Calculated properties

According to HSE, InGa3Al2N6 in C222 has a calculated largest gap near E$_{F}$ of 3.060 eV and a calculated HOMO-LUMO gap of 3.060 eV.
According to r2SCAN+SOC, the (11$\bar{2}$0) hexagonal ScAuGa surface in P6$_{3}$/mmc, No. 194 (6.6 Å film) (remark: doubtful: it includes the strain energy of another functional's geometry) has a specific surface energy of 1.62 J m-2.
At the rVV10 level, the point defect Vac$_{Mo}^{0}$ (site 2 of 3) in trigonal Mo$_{3}$VS$_{6}$Se$_{2}$ in P3m1, No. 156 (36-atom cell, from the pure elements) shows a ΔE$_{f}$ of 5.08 eV.
At the rVV10 level, a sheet of Bi2Sb2S3Se3 in Pmc21 (2 layers) shows a calculated E$_{gap}$ of 0.84 eV.
At the r²SCAN level, the point defect Re$_{Zr}$ in rock-salt ZrN (1 in 16) shows a ΔE$_{sub}$ of 5.23 eV.
At the r²SCAN level, a neutral Ir-on-Ta antisite in TaIrO4 in C2/m (48-atom cell) shows an average outward displacement of the defect's nearest neighbors of 0.009 Å and a maximum atomic displacement in the host lattice of 0.387 Å.
According to MS1, Cu substituting for Ni in NiC2O4 in P21/c (1 in 4) (remark: not the ground state) has a net spin magnetization integrated over the cell of 7 μB and a maximum local spin moment of 1.744 μB.
At the DSH level, monoclinic CuP$_{3}$O$_{8}$ in C2/m, No. 12 shows a calculated E$_{gap}$ of 6.88 eV.
At the PET-OMAD-S (machine-learned potential) level, orthorhombic Ba$_{2}$Pt$_{3}$ in Cmce, No. 64 shows an incompressibility of 78 GPa.
At the PET-OMat-S (machine-learned potential) level, Pt substituting for Cu in V4AuCuC2 in P-6m2 (1 in 4) shows a ΔE$_{sub}$ of -1.33 eV.
According to r²SCAN, Mg3Zn2Sn in P4/mmm has a cell length a of 3.282 Å, a cell length c of 10.85 Å, a ρ of 4.579 g/cc, a mean nearest-neighbour (NN) spacing of 2.882 Å and a minimum interatomic distance of 2.798 Å.
At the HSEsol level, rhombohedral MgAgCl$_{3}$ in R$\bar{3}$, No. 148 shows an average electron effective mass of 0.34 m_0.
At the r²SCAN level, monoclinic Li$_{2}$SiS$_{3}$ in Cc, No. 9 shows a calculated E$_{gap}$ of 3.70 eV.
At the r²SCAN level, the point defect V$_{Cu}^{0}$ in orthorhombic BaCu$_{2}$Al$_{3}$ in Cmcm, No. 63 (24-atom cell) shows an average outward displacement of the defect's nearest neighbors of -0.027 Å and a maximum atomic displacement in the host lattice of 0.064 Å.
According to r²SCAN, orthorhombic Li$_{4}$Mn$_{2}$Br$_{7}$Cl in Imm2, No. 44 (middle pair) has a net spin magnetization integrated over the cell of 20 μB, a maximum local spin moment of 4.607 μB and a pairwise interaction energy ΔE$_{int}$ (positive = repulsive) of -0.014 eV.
At the rMGGAC level, Cd2OS in I-42d shows a calculated largest gap near E$_{F}$ of 1.035 eV and a calculated HOMO-LUMO gap of 1.035 eV.
At the MS-B86bl level, the (010) orthorhombic Sc$_{3}$P$_{2}$ surface in Pnma, No. 62 (7.5 Å film) shows a vacuum work function of 3.27 eV.
At the DFT-LDA level, a sheet of HfP2O6F2 in P-3m1 (3 layers) shows an ionisation energy of 8.22 eV.
At the GGA-PBEsol level, the point defect Zn$_{Pt}$ (next to 6 Pt and 6 Rh) in tetragonal Rh$_{3}$Pt$_{5}$ in I4/mmm, No. 139 (1 in 20) shows a DOS near E$_{F}$ (about ±0.4 eV) of 1.466 states/eV per atom.
At the BEEF-vdW level, Hf2TaMoGe2 in Pmc21 shows a formation energy per atom of -0.57 eV/atom.
At the r2SCAN+rVV10+SOC level, the (001) orthorhombic SrPb$_{2}$F$_{6}$ surface in Immm, No. 71 (6.2 Å film) shows a calculated smallest valence-to-conduction band gap at the same k-point of 4.913 eV.
According to GGA-PBEsol, monoclinic BeZn$_{2}$Te$_{2}$Se in Cm, No. 8 has a formation energy per atom of -0.43 eV/atom.
At the HISS level, the (010) monoclinic K$_{2}$ZrF$_{6}$ surface in C2/c, No. 15 (11.4 Å film) shows a calculated E$_{gap}$ of 8.97 eV.
According to GGA-PBEsol, the (11-20) surface of Hf3RhS6 in R-3 (12.1 Å film) has a specific surface energy of 0.82 J m-2.